Calculated properties

r²SCAN+rVV10 predicts that C24H20FeN10O2 [P-1] has a second-order elastic constant C11 of 21.0 GPa, a second-order elastic constant C12 of 16.6 GPa, a second-order elastic constant C13 of 14.2 GPa, a second-order elastic constant C22 of 23.5 GPa, a second-order elastic constant C23 of 23.6 GPa and a second-order elastic constant C33 of 35.8 GPa.
DFT-r2SCAN gives Ta3Mo5 [Immm] a second-order elastic constant C44 of 146 GPa, a second-order elastic constant C55 of 97.4 GPa and a second-order elastic constant C66 of 83.9 GPa.
DFT-r2SCAN predicts that CaLa4Au5 [P4/mmm] has a second-order elastic constant C11 of 92.8 GPa, a second-order elastic constant C12 of 49.4 GPa, a second-order elastic constant C13 of 50.4 GPa, a second-order elastic constant C33 of 97.4 GPa, a second-order elastic constant C44 of 20.0 GPa and a second-order elastic constant C66 of 23.2 GPa.
DFT-r2SCAN gives Ba5Al9 [R-3m] a second-order elastic constant C11 of 82.2 GPa, a second-order elastic constant C12 of 16.8 GPa, a second-order elastic constant C13 of 18.7 GPa, a second-order elastic constant C33 of 78.6 GPa, a second-order elastic constant C44 of 28.7 GPa and a second-order elastic constant C14 of 6.5 GPa.